Computed values

When diffusion of the pair of substitutional Cu and a vacancy on Si sites in bulk C11b MoSi2 is calculated with r²SCAN (remark: not checked against measurements), the migration activation energy is 0.59 eV.
We ran GGA-PBEsol on diffusion of the pair of substitutional Al and a vacancy on Ta sites along the (0001) twin boundary in WC-type TaN (remark: not checked against measurements) and found that its migration energy along [11-20] is 3.52 eV and its migration energy along [-1100] is 3.52 eV.
We ran HSE on P_{i} migration in sinoite (N2OSi2) (path: the lowest for long-range travel along one line, charge +1) (remark: not checked against measurements) and found that its migration barrier Em is 0.97 eV, its pressure derivative of the migration barrier, dE_m/dP is -1.4 Å³, its biaxial strain sensitivity of the activation energy for migration, (001) plane, tension positive is 16 meV/% and its strain coefficient of the migration energy under uniaxial tension along [100] is 21 meV/%.
We ran r²SCAN on diffusion of the interstitial O along the coincidence interface of Si-terminated NiSi2(111) with Ta-terminated WC-type TaN(0001) (7:12 supercell match, relative rotation 10.9°, with the strain (-1% and -1%) applied to TaN) (remark: this method missed its lab check; an idealized interface) and found that its migration energy along [-101] is 1.83 eV, its migration energy along [1-21] is 1.83 eV, its minimum migration barrier over directions, relative to the bulk value is 0.87 eV and its migration barrier in the easiest direction minus the bulk's, plus the segregation energy is -1.07 eV.
When vacancy-mediated migration of Ag in NNb (P-6m2) (replacing nitrogen, with a nitrogen-site vacancy as its partner) is calculated with optB86b-vdW on r2SCAN geometries (remark: not checked against measurements; an upper bound; activation energies built on it missed their lab check), the migration energy in the (001) plane is 2.89 eV, the upper limit on the migration energy for diffusion in all three dimensions is 4.31 eV and the energy of the highest solute–vacancy exchange transition state above the lowest-energy solute–vacancy pair is 1.20 eV.
When Ni vacancy diffusion in Al3Ni2 (P-3m1) (diffusion of a constituent element) is calculated with r²SCAN (remark: not checked against measurements; the whole cell distorts, so it may depend on the cell's size; activation energies built on it missed their lab check), the migration energy in the (001) plane is 2.61 eV and the upper limit on the migration energy for diffusion in all three dimensions is 2.76 eV.
When diffusion of the pair of substitutional P and a vacancy on Si sites in bulk fluorite CoSi2 is calculated with r²SCAN (remark: not checked against measurements), the migration activation energy is 2.00 eV.
We ran optB86b-vdW on r2SCAN geometries on vacancy-mediated migration of Co in Pd2Si (P-62m) (replacing palladium, with a palladium-site vacancy as its partner) (remark: not checked against measurements; a lower path may be missing; activation energies built on it missed their lab check) and found that its migration energy in the (001) plane is 1.68 eV, its upper limit on the migration energy for diffusion in all three dimensions is 1.81 eV and its energy of the highest solute–vacancy exchange transition state above the lowest-energy solute–vacancy pair is 1.81 eV.
When Os_{i} migration in CMo (P-6m2) is calculated with RPBE on r2SCAN geometries (remark: not checked against measurements), the migration energy in the (001) plane is 1.49 eV, the upper limit on the migration energy for diffusion in all three dimensions is 3.35 eV, the formation energy of the highest transition state for Os migration, referenced to bulk Os is 10.83 eV, the energy of the true interstitial relative to the lowest-energy configuration, in which it occupies a host site is 0.15 eV and the migration barrier for purely interstitial diffusion, without occupying a host lattice site is 1.71 eV.
When Pd_{i} migration in Nb (Im-3m) is calculated with r²SCAN (remark: not checked against measurements; activation energies built on it missed their lab check), the 3D migration barrier is 0.21 eV.
We ran r²SCAN on diffusion of the pair of substitutional W and a vacancy on Ni sites along the Σ3 (112)[1-10] symmetric tilt grain boundary in CsCl-type NiAl (remark: not checked against measurements; a path might leave an antisite behind; may depend on the cell's width; a lower path may exist) and found that its migration energy along [11-1] is 3.05 eV, its minimum migration barrier over directions, relative to the bulk value is 0.11 eV and its migration barrier in the easiest direction minus the bulk's, plus the segregation energy is -0.40 eV.
We ran PBEsol on r2SCAN geometries on interstitial vanadium diffusion in CTa2 (P-3m1) (remark: not checked against measurements) and found that its migration energy in the (001) plane is 2.86 eV, its upper limit on the migration energy for diffusion in all three dimensions is 4.21 eV and its formation energy of the highest transition state for V migration, referenced to bulk V is 8.28 eV.